Within r2SCAN, Ga substituting for V (site 4 of 4) in VOF2 [P1] (1 in 12) is found to have a net spin moment of the cell of 10 μB and a largest spin moment on one atom of 1.379 μB.
Within r²SCAN+rVV10, In substituting for Pb in CaPbF6 [Fm-3m] (1 in 4) is found to have a net spin moment of the cell of 1 μB and a largest spin moment on one atom of 0.149 μB.
The Ca_Na defect in AuNa2RbO2 [Pnnm] (on 1 of 16 sublattice sites) was studied in HSE06 (remark: doubtful), where its net spin moment of the cell equals 1 μB.
The As_Se defect (3-fold site) in γ-Sr2GeSe4 (on 1 of 16 sublattice sites) was studied in LDA, where its net spin moment of the cell equals 1 μB and its largest spin moment on one atom equals 0.276 μB.
Mn substituting for Lu in fergusonite LuNbO4 [C2/c] (1 in 4) was studied in mBEEF, where its net spin moment of the cell equals 4 μB and its largest spin moment on one atom equals 3.743 μB.
The neutral H_i defect in HfCs2BrI5 [I4mm] (36-atom host supercell) was studied in SOGGA (remark: doubtful), where its net spin moment of the cell equals 0.997 μB.
Within optB86b-vdW, the Pb_P defect (3-fold site) in MgP2 [Cmce] (on 1 of 48 sublattice sites) (remark: doubtful: the moment doesn't fit the electron count, so bands are partly filled on this k-mesh) is found to have a net spin moment of the cell of 0.568 μB and a largest spin moment on one atom of 0.182 μB.
The Na_Mg defect (site 1 of 3) in wadsleyite (Mg2SiO4) [Imma] (on 1 of 8 sublattice sites) was studied in r²SCAN+D3(BJ), where its net spin moment of the cell equals 1 μB and its largest spin moment on one atom equals 0.269 μB.
Within r²SCAN+rVV10, a vanadium dopant on a Ta site in trirutile Ta2NiO6 (on 1 of 8 sublattice sites) is found to have a net spin moment of the cell of 8 μB and a largest spin moment on one atom of 1.682 μB.
Within HSE06, the neutral Ni_Fe defect in NiFeSr2O6 [Fm-3m] (40-atom host supercell) (remark: doubtful) is found to have a net spin moment of the cell of 12 μB.
Within HSEsol, the neutral Cu_i defect in ZrCl2I2 [P2/c] (30-atom host supercell) (remark: doubtful) is found to have a net spin moment of the cell of 1 μB.
Within PBEsol, the neutral V_As defect (8-fold site) in ZnSrBaAs2 [Cmc21] (30-atom host supercell) (remark: doubtful: the moment doesn't fit the electron count, so bands are partly filled on this k-mesh) is found to have a net spin moment of the cell of 0.712 μB and a largest spin moment on one atom of 0.055 μB.
Within r2SCAN, Na substituting for Ca in Ca2Al2O5 [Ima2] (1 in 8) is found to have a net spin moment of the cell of 1 μB and a largest spin moment on one atom of 0.140 μB.
The Fe_Ag defect in chalcopyrite AlAgTe2 (on 1 of 8 sublattice sites) was studied in r²SCAN+rVV10, where its net spin moment of the cell equals 3 μB and its largest spin moment on one atom equals 2.848 μB.
Within r2SCAN, Br substituting for S (3-fold site) in Ag2Cr2SiS6 [C2/m] (1 in 18) (remark: not the ground state) is found to have a net spin moment of the cell of 17 μB and a largest spin moment on one atom of 2.766 μB.
Sn substituting for P in Sr2P2O7 [C2/m] (16.7% Sn) was studied in PBEsol, where its net spin moment of the cell equals 1 μB and its largest spin moment on one atom equals 0.294 μB.